HSE gives RaEuCuFeO₅ [P4mm] a max. abs. magnetic moment per Eu atom (within atomic spheres) of 5.94 μB, a max. abs. magnetic moment per Fe atom (within atomic spheres) of 3.76 μB, a max. abs. magnetic moment per Cu atom (within atomic spheres) of 0.67 μB and a max. abs. magnetic moment per O atom (within atomic spheres) of 0.23 μB.
HSE predicts that NaRa₂IrO₆ [Fm3̄m] has a max. abs. magnetic moment per Ir atom (within atomic spheres) of 0.82 μB and a max. abs. magnetic moment per O atom (within atomic spheres) of 0.10 μB.
HSE gives ordered Sr₀.₇₅Ca₀.₂₅VO₃ [Cm] a max. abs. magnetic moment per V atom (within atomic spheres) of 0.77 μB.
HSE predicts that FeRhS4 [P21/c] has a max. abs. magnetic moment per Rh atom (within atomic spheres) of 0.50 μB and a max. abs. magnetic moment per Fe atom (within atomic spheres) of 0.19 μB.
HSE predicts that La₃Fe₂Cr₂CmO₁₂ [Pmm2] has a largest absolute value of the integrated magnetization in a Cm atomic sphere of 6.56 μB, a max. abs. magnetic moment per Fe atom (within atomic spheres) of 3.96 μB and a max. abs. magnetic moment per Cr atom (within atomic spheres) of 2.37 μB.
HSE predicts that MnPdAsO₆ [C2/c] has a max. abs. magnetic moment per Mn atom (within atomic spheres) of 3.42 μB.
HSE predicts that CaNiO(AsO₄) [P2₁2₁2₁] has a max. abs. magnetic moment per Ni atom (within atomic spheres) of 0.99 μB and a max. abs. magnetic moment per O atom (within atomic spheres) of 0.14 μB.
HSE predicts that InCrSnCl₆ [P312] has a max. abs. magnetic moment per Cr atom (within atomic spheres) of 2.78 μB.
HSE gives Ba₂CoTaO₆ [I4/mmm] a max. abs. magnetic moment per Co atom (within atomic spheres) of 3.07 μB and a max. abs. magnetic moment per O atom (within atomic spheres) of 0.17 μB.
HSE gives LiBaCrF₆ [P2₁/c] a max. abs. magnetic moment per Cr atom (within atomic spheres) of 2.41 μB.
HSE predicts that Sr2CuO2Br2 [I4/mmm] has a max. abs. magnetic moment per Cu atom (within atomic spheres) of 0.67 μB.
HSE predicts that Ba₂SnIr₃O₁₂ [C2] has a max. abs. magnetic moment per Ir atom (within atomic spheres) of 1.07 μB and a max. abs. magnetic moment per O atom (within atomic spheres) of 0.19 μB.